Computed values

crystal & space group & system & theory & typical distance from Al to the nearest Al [Å] & typical distance from Al to the nearest Ni [Å] & typical distance from Ni to the nearest Ni [Å] \\
\hline
orthorhombic Ni5Al3 & Cmmm, No. 65 & randomly distributed Al vacancies, 6.2 per 100 lattice sites, or 17% of the Al sites, begun with parallel moments & PBEsol & 2.75 & 2.39 & 2.44 \\